DFT results

BBa4H2N3 in P-3m1 by HSE06 -> magnetic moment 0.00 μB/atom
K3O4V in I-42m by r2SCAN+rVV10 -> formation energy -2.34 eV/atom
B2S4Sr in R3c by HSE06 -> computed least direct gap 3.26 eV
Ba2S3 in I41md by r2SCAN -> magnetic moment 0.00 μB/atom
Cl4Cs3Tl in Pm-3m by r2SCAN -> formation energy -1.96 eV/atom
Y2SbO2 in I4/mmm by r2SCAN+rVV10 -> formation energy -3.02 eV/atom
BaHSbSn in R3m by HSE06 -> volume 28.1 Å³/atom
CoLaSn2 in Cmcm by r2SCAN -> formation energy -0.52 eV/atom
Ag3F6P in P-31m by r2SCAN+rVV10 -> magnetic moment 0.00 μB/atom
Br2CdCsI in P4/mmm by HSE06 -> computed least direct gap 1.81 eV, computed band gap with spin-orbit coupling 1.11 eV
BaSi2 in R-3m by r2SCAN+rVV10 -> formation energy -0.23 eV/atom [experimental value: BaSi2 (Pnma): formation enthalpy = -36.6 kcal/mol (298 K)]
CaF6Sn in R-3 by r2SCAN (remark: without LO-TO splitting) -> highest zone-center phonon 613 cm-1